Computed values

At the DFT (LDA) level, K2TeO4 in I-42m shows a Voigt–Reuss–Hill shear modulus of 3.01 GPa, a Young's modulus E in the Hill approximation of 8.62 GPa, an elastic modulus C11 of 34.52 GPa, an elastic modulus C12 of 23.17 GPa and an elastic modulus C13 of 18.44 GPa. At the MACE-MPA-0 (machine-learned potential) level, tetragonal C3NRu4Ti4 in I4mm, no. 107 shows a Voigt–Reuss–Hill shear modulus of 138.2 GPa, a Young's modulus E in the Hill approximation of 350.8 GPa, an elastic modulus C11 of 504.6 GPa, an elastic modulus C12 of 111.0 GPa, an elastic modulus C13 of 160.8 GPa and an elastic modulus C33 of 403.6 GPa.